DFT results

r²SCAN+U and HSE06 run on Sn₂MnZnO₆ (R3) finished: vibrational frequency with the highest IR intensity = 452 cm-1, integrated IR intensity (strongest peak) = 1987 km/mol, total IR intensity = 6561 km/mol, maximum polar-mode LO frequency ωLO = 654 cm-1
r2SCAN run on Cd₂OS (Cmc2₁) finished: vibrational frequency with the highest IR intensity = 190 cm-1, integrated IR intensity (strongest peak) = 308 km/mol, total IR intensity = 2002 km/mol, maximum polar-mode LO frequency ωLO = 512 cm-1